| Crystal | Space group | Method | Band gap by r2SCAN with spin-orbit coupling [eV] |
|---|---|---|---|
| PbSi31 | I-43m | r²SCAN with spin-orbit coupling | 0.55 |